DFT results

hexagonal GaN, Al–Li complex (Al_Ga–Li_Ga), charge 0, spin 1, about C1 symmetry, nucleus: N with 3 Ga at 1.95 Å and 1 Li at 2.32 Å, with the most spin, mean of 2 alike by HSE06 -> a_iso(¹⁴N) 13.4 MHz, axial part b of the ¹⁴N hyperfine interaction (A∥ = a_iso + 2b) 17.7 MHz, quadrupolar coupling constant C_Q for nitrogen-14 4.31 MHz, η 0.03, site spin magnetisation (Voronoi-cell integration) 0.764 electrons, PAW-sphere s spin population of the atom 0.019 electrons
wurtzite AlN, substitutional W on the Al site, charge +1, spin 1, about C3v symmetry, nucleus: N with 4 Al at 1.86 to 1.90 Å, 4.23 Å from the atom with the most spin, mean of 6 alike by PBEsol on HSE06 geometries -> a_iso(¹⁴N) 0.66 MHz, axial part b of the ¹⁴N hyperfine interaction (A∥ = a_iso + 2b) 0.11 MHz, quadrupolar coupling constant C_Q for nitrogen-14 -0.08 MHz, site spin magnetisation (Voronoi-cell integration) 0.003 electrons
h-BN (P63/mmc), Si–vacancy complex (Si_B–V_B), at the measured lattice, charge -1, spin 1/2, about C1 symmetry, nucleus: N with 3 B at 1.44 to 1.47 Å, 2.44 Å from the atom with the most spin by PBEsol on HSE06 geometries -> a_iso(¹⁴N) 9.90 MHz, axial part b of the ¹⁴N hyperfine interaction (A∥ = a_iso + 2b) 1.79 MHz, quadrupolar coupling constant C_Q for nitrogen-14 0.10 MHz, site spin magnetisation (Voronoi-cell integration) 0.029 electrons
β-Si3N4 (P63/m), B–Ge complex (B_Si–Ge_Si), charge 0, spin 1/2, about Cs symmetry, nucleus: N with 1 B at 1.69 Å, 1 Si at 1.81 Å and 1 Ge at 1.89 Å, with the most spin by HSE06 -> a_iso(¹⁴N) 32.7 MHz, axial part b of the ¹⁴N hyperfine interaction (A∥ = a_iso + 2b) 37.1 MHz, quadrupolar coupling constant C_Q for nitrogen-14 2.95 MHz, η 0.29, site spin magnetisation (Voronoi-cell integration) 0.748 electrons, PAW-sphere s spin population of the atom 0.021 electrons